Computed values

We ran HSE06-D3(BJ) on r2SCAN+rVV10 geometries on a bilayer of boron phosphide on WSSe (Se-W-S from the bottom) midway between AbA Ba and AbA Cb stacking (sites lettered from the bottom, anions in capitals, strained to a common lattice) (remark: not checked against measurements; sensitive to the layer spacing, which this method didn't relax) and found that its ΔE relative to AbA Ba stacking is -5.52 meV per unit cell.